{"formula": "ruthenium (Ru)", "sg": "Fm-3m", "case": "Rh_Ru at the (111) intrinsic stacking fault", "xc": "RPBE on rescaled r2SCAN geometries (VASP)", "remark": "not checked against measurements", "ΔE_seg (site adjacent to the fault plane, nearest position, negative = segregation favored) [eV]": 0.198, "ΔE_seg (most favorable site near the fault, negative = segregation favored) [eV]": -0.019}
{"formula": "zero-bias junction of w-Ga0.67Sc0.33N(0001) with Ta-terminated TaN(111) on both sides", "case": "8 cation layers thick, ordered alloy with zigzag minority-cation chains, rock-salt TaN strained to match the film, single domain", "xc": "r2SCAN+rVV10", "remark": "not checked against measurements; the electrode is strained by up to 6.5%; an interface reacted", "film-center-to-bulk ratio of out-of-plane polarization [%]": 98}
{"formula": "the W-rich antiphase boundary on (0 0 1) with displacement vector 1/3[0 0 -1] in C11b WSi2", "xc": "r2SCAN", "remark": "not checked against measurements", "γ_APB, Δμ_Si = 0 relative to elemental Si [J/m²]": 1.471}
{"formula": "amorphous In-Ga-Zn oxide (In:Ga:Zn = 2:1:2)", "case": "O atom (neighbours Ga at 1.86 Å (which has 4 O), Zn at 1.88 Å (4 O), In at 2.10 Å (5 O)), defect-free, quenched sample 2, 1 eV broadening, energy scale calibrated to ZnO's measured peak", "xc": "LAK with a full core hole on r2SCAN geometries", "remark": "such values missed their lab check; a learned potential made the glass", "O K-edge XANES onset energy at σ = 0.25 Mb [eV]": 532.45, "centre of gravity of the oxygen K-edge X-ray absorption spectrum over 528–548 eV [eV]": 538.60, "1st peak energy in O K-XANES (of 3 peaks) [eV]": 535.2, "O K-edge photoabsorption peak location (no. 2 of 3) [eV]": 537.2, "O K-edge XANES peak position (peak 3 of 3) [eV]": 547.4}